crystal, functional, remark, vacancy migration barrier along [3-2-1] (Cu vacancy) [eV], vacancy migration barrier along [14-5] (Cu vacancy) [eV], self-interstitial migration barrier along [3-2-1] (Cu) [eV], self-interstitial migration barrier along [14-5] (Cu) [eV]
Cu self-diffusion along the Σ7 (111) twist grain boundary in fcc Cu, PBEsol, the same calculation in r2SCAN missed its lab check, 0.69, 0.69, 0.16, 0.16